* Ra2Ca2Bi2O in Imm2: HSE06 theoretical band gap 0.82 eV
* ilmenite-type TiSnO₃: r²SCAN volume 16.1 Å³ per atom